We ran HSE06 on a (110)-oriented Ca5Mg surface (space group #123) (film thickness 5.6 Å) (remark: doubtful) and found that its density of states within about 0.2 eV of the Fermi level is 0.851 states/eV per atom.

We ran HSE06 on a (0001) film of Ru2Co5 (about 14 Å thick ({111} on the underlying cubic axes), with Cu for the outermost Ru) and found that its magnetic moment is 1.39 μB/atom.

We ran r2SCAN+rVV10 on a (100)-oriented NiAgZn4 surface (space group #12) (film thickness 12.9 Å) and found that its density of states within about 0.2 eV of the Fermi level is 0.309 states/eV per atom.

When RhAu2Zn3 (space group #123) is calculated with PET-OMat-S (machine-learned potential), the formation energy is -0.30 eV/atom.

When a neutral Ge vacancy (V_Ge) (site 3 of 3) in SnGe7 (space group #146) (cell size N_atoms = 32) is calculated with HSE06, the density of states within about 0.4 eV of the Fermi level is 0.191 states/eV per atom.

When the (100) surface of LaRh2P2 (space group P4/nmm) (10.4 Å film) is calculated with HSE06, the theoretical band gap is 0.00 eV.

When Zr substituting for Ag in Ag (space group Fm-3m) (1 in 27) is calculated with AM05 (remark: doubtful), the density of states within about 0.4 eV of the Fermi level is 0.403 states/eV per atom.

When Hg3PI3 (space group Pm) is calculated with B3PW91, the theoretical widest gap near the Fermi level is 1.942 eV and the theoretical gap between filled and empty levels is 1.942 eV.

When In-site Cd (Cd_In) in pyrochlore-type indium disilicate (substitution level 1/8) is calculated with r2SCAN+rVV10, the net spin moment of the cell is 1 μB and the largest spin moment on one atom is 0.104 μB.

When Sn4GeS4Se6 (space group #156) is calculated with HSE12s, the theoretical widest gap near the Fermi level is 0.615 eV and the theoretical gap between filled and empty levels is 0.615 eV.

We ran PBEsol on As-site Si (Si_As) (next to 6 Hf) in Hf3ZrBi2As2 (space group #156) (substitution level 1/8) and found that its substitution energy is 0.60 eV.

We ran HSE12s on ZrRuAl (space group #189) and found that its theoretical band gap is 0.00 eV.